1. NpAlGa (P6/mmm), +3.6% biaxial strain in the (0001) plane, other dimensions held: PBEsol electronic density of states near the Fermi level (within about 0.4 eV) 1.583 states/eV per atom, spin polarization near the Fermi level 46.22 %, maximum site-projected spin moment 3.407 μB, ΔE vs. the undeformed cell 29.16 meV atom⁻¹, average in-plane stress (tensile positive) 6.627 GPa
2. Sn₂Ti₂S₃Te₅ (P3m1, no. 156): optB88-vdW electronic density of states near the Fermi level (within about 0.4 eV) 0.658 states/eV per atom
3. HfNbS₄ (P3̄m1, no. 164), ε_[11̄00] = +1.6%, uniaxial: MS1 electronic density of states near the Fermi level (within about 0.4 eV) 0.347 states/eV per atom
4. BaSnCuSe3 (P21/m), -2% biaxial strain in the (010) plane: HSE06 electronic density of states near the Fermi level (within about 0.4 eV) 0.299 states/eV per atom
5. MnPd₅ (Amm2, no. 38), ε_[100] = -0.75%, uniaxial: PBEsol electronic density of states near the Fermi level (within about 0.4 eV) 1.302 states/eV per atom, ΔE vs. the undeformed cell 0.440 meV atom⁻¹, uniaxial stress σ (positive in tension) -1.437 GPa
6. WNb₃S₇Te (Pm, no. 6), under 4.5 GPa: LDA electronic density of states near the Fermi level (within about 0.4 eV) 0.615 states/eV per atom
7. NiGe2P3 (Cm): PBEsol electronic density of states near the Fermi level (within about 0.4 eV) 0.275 states/eV per atom
8. In₅GaN₃As₃ (P3m1, no. 156), under 10 GPa: SCAN electronic density of states near the Fermi level (within about 0.4 eV) 0.262 states/eV per atom
9. CuGeO₃ (copper metagermanate) (P2₁/c, no. 14), +1.5% isotropic strain within the (001) plane: PBEsol electronic density of states near the Fermi level (within about 0.4 eV) 0.467 states/eV per atom, ΔE vs. the undeformed cell 2.707 meV atom⁻¹, average in-plane stress (tensile positive) 3.091 GPa
10. MnO₄ (P2/m, no. 10), NSP calculation: LDA electronic density of states near the Fermi level (within about 0.4 eV) 0.676 states/eV per atom
11. BaPb₃ (R3̄m, no. 166), -0.8% isotropic strain within the (0001) plane: PBEsol electronic density of states near the Fermi level (within about 0.4 eV) 0.484 states/eV per atom, ΔE vs. the undeformed cell 1.023 meV atom⁻¹, average in-plane stress (tensile positive) -0.572 GPa
12. Co₆Sn₅Al (Cmmm, no. 65), NSP calculation: HSE06 electronic density of states near the Fermi level (within about 0.4 eV) 0.516 states/eV per atom, E − E(FM start) 567.4 meV per Co atom
13. Ba₂AgB₂O₆ (C2/m, no. 12): vdW-DF2 electronic density of states near the Fermi level (within about 0.4 eV) 0.122 states/eV per atom
14. Pt₇Ni₅ (Pmm2, no. 25): HSE12 electronic density of states near the Fermi level (within about 0.4 eV) 0.303 states/eV per atom, spin polarization near the Fermi level -8.28 %, maximum site-projected spin moment 1.430 μB
15. BaNiSi (P2₁3, no. 198), fixed BaPdSi cell: LDA electronic density of states near the Fermi level (within about 0.4 eV) 0.432 states/eV per atom
16. TiW₂Mo₄Al (R3̄m, no. 166), R3̄m ordering, 100% unlike pairs: PBEsol electronic density of states near the Fermi level (within about 0.4 eV) 0.778 states/eV per atom